With DFT (r2SCAN), we obtain for MgSb₂ (Cmce, no. 64) an enthalpy of formation of -0.19 eV/atom. With DFT (r2SCAN), we obtain for Ba₂MgSeO₆ (Fm3̄m, no. 225) an enthalpy of formation of -2.29 eV/atom.